Formula; Symmetry; Functional; Result
CrIn2CsF6; Pnnm; r²SCAN+U; "dNN(Cr–F) 1.93 Å; dNN(In–F) 2.32 Å; dNN(Cs–F) 3.01 Å"
CrOF; P21/m; r²SCAN+U; "dNN(Cr–O) 1.88 Å; dNN(Cr–F) 1.92 Å"
Pu3CdK4O12; Im-3m; DFT (r2SCAN); "dNN(Pu–O) 1.92 Å; dNN(Cd–O) 2.31 Å; dNN(K–O) 3.00 Å"
In3ZrSc5; P63/mcm; DFT (r2SCAN); "dNN(Sc–In) 2.90 Å; nearest-neighbour Sc–Sc distance 3.13 Å; nearest-neighbour Zr–Zr distance 3.13 Å"
SnAg2RaSe4; I222; r²SCAN+rVV10; "dNN(Sn–Se) 2.54 Å; dNN(Ag–Se) 2.56 Å; dNN(Ra–Se) 3.45 Å"
NiMn3; Pmmn; DFT (r2SCAN); "dNN(Mn–Ni) 2.54 Å; nearest-neighbour Mn–Mn distance 2.59 Å"
ZnNi4Co2; C2/m; DFT (r2SCAN); "nearest-neighbour Co–Co distance 2.40 Å; dNN(Co–Ni) 2.41 Å; dNN(Ni–Zn) 2.47 Å"
Ga3Zn2Ca3; Cmcm; DFT (r2SCAN); "dNN(Zn–Ga) 2.57 Å; dNN(Ca–Ga) 3.10 Å"
Mg5NiAg; P4/mmm; DFT (r2SCAN); "dNN(Mg–Ni) 2.63 Å; nearest-neighbour Mg–Mg distance 2.89 Å; dNN(Mg–Ag) 3.01 Å"
Ba6Au5As; Immm; DFT (r2SCAN); "dNN(Ba–As) 3.41 Å; dNN(Ba–Au) 3.42 Å"
Nd2BaS4; Pnma; r²SCAN+rVV10; "dNN(Nd–S) 2.77 Å; dNN(Ba–S) 3.17 Å"
HoPm2Na3Se6; C2/m; r²SCAN+rVV10; "dNN(Ho–Se) 2.86 Å; dNN(Pm–Se) 2.93 Å; dNN(Na–Se) 2.99 Å"
Rb2LiLuBr6; Fm-3m; r²SCAN+rVV10; "dNN(Li–Br) 2.67 Å; dNN(Lu–Br) 2.71 Å; dNN(Rb–Br) 3.81 Å"
C6H12N2O3; P-1; r²SCAN+rVV10; "dNN(H–O) 0.97 Å; dNN(H–N) 1.02 Å; dNN(C–H) 1.09 Å; dNN(C–O) 1.24 Å; dNN(C–N) 1.33 Å"
BiMg2H; Pnma; DFT (r2SCAN); "dNN(Mg–H) 1.90 Å; dNN(Mg–Bi) 2.95 Å"
calcium hexafluoroplatinate(IV); R-3; DFT (r2SCAN); "dNN(Pt–F) 1.94 Å; dNN(Ca–F) 2.26 Å"
NiY2Si2; C2/m; DFT (r2SCAN); "dNN(Ni–Si) 2.36 Å; dNN(Y–Si) 2.91 Å"
LaRh2SbP; P4/nmm; DFT (r2SCAN); "dNN(Rh–P) 2.38 Å; dNN(Rh–Sb) 2.63 Å; dNN(La–P) 3.16 Å"
PaCaTl2Te4; P2/m; r²SCAN+rVV10; "dNN(Pa–Te) 3.05 Å; dNN(Ca–Te) 3.16 Å; dNN(Tl–Te) 3.39 Å"
Ni12GaAs3; P4/mmm; DFT (r2SCAN); "dNN(Ni–As) 2.46 Å; nearest-neighbour Ni–Ni distance 2.49 Å; dNN(Ni–Ga) 2.51 Å"
YCsTe3O8; R-3; DFT (r2SCAN); "dNN(Te–O) 1.85 Å; dNN(Y–O) 2.26 Å; dNN(Cs–O) 3.11 Å"
MnGeO2; P21; r²SCAN+U+rVV10; "dNN(Ge–O) 1.89 Å; dNN(Mn–O) 2.06 Å"
C10H12N2O; P-1; r²SCAN+rVV10; "dNN(H–N) 1.04 Å; dNN(C–H) 1.08 Å; dNN(C–O) 1.24 Å; dNN(C–N) 1.29 Å; nearest-neighbour C–C distance 1.38 Å"
Mo2RuTe4; P-1; r²SCAN+rVV10; "nearest-neighbour Mo–Mo distance 2.65 Å; dNN(Ru–Te) 2.66 Å; dNN(Mo–Te) 2.70 Å"